Rb$_{2}$PbO$_{3}$ (#62) by DFT-r2SCAN → ρ 5.79 g cm⁻³, energy relative to competing phases -44 meV per atom, energy of cohesion 3.49 eV per atom; vs observed: density = 5.69 g/cm³ (directly measured, not X-ray density)
Ho$_{2}$Mg (#139), (110) surface by r2SCAN+rVV10 → WF 3.3 eV
CaAg2Ge2 (I4/mmm) by DFT-PBEsol → E$_{f}$ -0.4 eV per atom
CdBeSe$_{2}$ (#33) by TASK → calculated VBM–CBM gap 3.3 eV